We ran DFT (r2SCAN) on Chevrel phase Mo₆CeS₈ and found that its Ce 5d partial density of states at the Fermi level per eV per Ce atom is 0.12, its Ce 4f partial density of states at the Fermi level per eV per Ce atom is 0.59, its Mo 4d partial density of states at the Fermi level per eV per Mo atom is 0.63 and its S 3p partial density of states at the Fermi level per eV per S atom is 0.17.
We ran DFT (r2SCAN) on RuYLa in P2₁/c and found that its ⟨q_Bader⟩(La) is 1.02 e, its ⟨q_Bader⟩(Y) is 1.32 e and its ⟨q_Bader⟩(Ru) is -2.34 e.
When Al₂FeY₆ in P6̄2m is calculated with DFT (r2SCAN), the Fe magnetic moment is -2.60 Bohr magnetons and the Al magnetic moment is -0.05 Bohr magnetons.
When Np₂PaO₆ in Immm is calculated with r²SCAN+U, the enthalpy of formation is -3.84 eV/atom.
We ran DFT (r2SCAN) on SrMgGe in Pnma and found that its energy above hull (E_hull) is 11 meV atom⁻¹, its cohesive energy E_c is 3.09 eV/atom and its density ρ is 3.96 g/cc.
When Zr₃As₄O₂₀ in P1̄ is calculated with DFT (r2SCAN), the energy separation to the next valence band of the same spin is 0.00 eV.
When Ti₂CrTe₆ in C2/m is calculated with r²SCAN+rVV10, the closest Ti–Te contact distance is 2.72 Å and the closest Cr–Te contact distance is 2.73 Å.
When Sr4InSi3 in Pmm2 is calculated with DFT (r2SCAN), the imaginary part of the dielectric constant due to interband transitions at 3 eV is 12 and the imaginary part of the dielectric constant due to interband transitions at 5 eV is 6.2.
When La3Pt2Ge3 in Cmcm is calculated with DFT (r2SCAN), the electronic density of states N(E_F) with SO coupling is 0.29 per eV per atom.
We ran DFT (r2SCAN) on Mg10Ag3Au3 in P-62m and found that its reflectivity (450 nm) is 81 %, its reflectivity (550 nm) is 82 %, its reflectivity (633 nm) is 83 % and its reflectivity (650 nm) is 83 %.
We ran DFT (r2SCAN) on MoV₆Ge in Cmmm and found that its density of states at the Fermi level is 0.87 per eV per atom.
When Sn₂InCo₃ in P6/mmm is calculated with DFT (r2SCAN), the magnitude of the In quadrupole coupling constant is 700 MHz, the position of the highest-frequency peak in the indium NQR spectrum is 117 MHz, the V_zz at the Sn nucleus is -20.6 ×10²¹ V/m² and the EFG asymmetry parameter η at the Sn site is 0.17.
We ran r²SCAN+U on GaNiO₃ in P1̄ (remark: Some of its fitted couplings may be false, so none of these values can be relied on) and found that its AFM–PM transition temperature T_N is 27 K, its mean-field transition temperature T_MF is 37 K, its Weiss constant θ is 15 K, its total magnon bandwidth W_mag is 27 meV, its speed of the fastest magnons is 4.7 km/s and its minimum spin-wave velocity is 2.3 km/s.
We ran DFT (r2SCAN) on IrMnTi₂ in Fm3̄m and found that its Ti 3d orbital occupancy per atom is 2.9, its occupied Ti 3d band centre relative to E_F is -2.63 eV, its Mn 3d orbital occupancy per atom is 6.0, its occupied Mn 3d band centre relative to E_F is -1.52 eV, its Ir 5d orbital occupancy per atom is 7.9 and its occupied Ir 5d band centre relative to E_F is -4.12 eV.
We ran r²SCAN+rVV10 on C₂H₆TeI₂ in C2/c and found that its enthalpy of formation is -0.15 eV/atom.
We ran r²SCAN+rVV10 on C6HOF5 in P21/c and found that its hole effective mass along b is 4.5 m_e and its hole effective mass at 9 degrees from the direction perpendicular to the bc plane is 23 m_e.